Calculated properties

[SCAN] cubic calcium titanate (Pm-3m, #221): ΔEf = -3.46 eV atom⁻¹; vs experiment: CaTiO3 (perovskite, Pnma): formation enthalpy = -1661 kJ/mol (298.15 K)
[revPBE] K8S3Se (Pm-3m, #221): conduction-band effective mass = 0.37 m0
[LDA] PbSiGe2 (P-4m2): ΔEf = 0.21 eV atom⁻¹
[PBE] ZrWCB (R3m), +1.5% shear strain between [0001] and [1-100]: theoretical VBM–CBM gap = 0.00 eV
[GW (G₀W₀@PBE)] CuLiS (F-43m, #216): theoretical VBM–CBM gap = 1.48 eV; vs experiment: CuLiS (phase not stated): optical gap = 2.0 eV (assuming indirect transition, sputtered film, optical transmission and reflection)
[MACE-MPA-0 (machine-learned potential)] GeSi (R-3m, #166): elastic modulus C44 = 41.06 GPa, Poisson's ratio νH in the Hill approximation = 0.250, Vickers hardness HV from an empirical formula = 7.105 GPa, longitudinal acoustic velocity (polycrystalline average) = 6.051 km s⁻¹, transverse elastic wave velocity in the polycrystal = 3.494 km s⁻¹, ΘD (elastic) = 414.1 K
[MACE-MPA-0 (machine-learned potential)] AlBi2FeO6 (R3, #146), uniaxial [0001] strain of +2.25%, laterally clamped (remark: not the ground state): energy relative to the unstrained structure = 3.075 meV/atom, uniaxial stress (tension positive) = 3.434 GPa
[PBE+D4] Al4SSe2Te (P3m1, #156): elastic modulus C13 = 11.45 GPa, elastic modulus C33 = 41.34 GPa, elastic modulus C44 = 9.68 GPa, Poisson's ratio νH in the Hill approximation = 0.252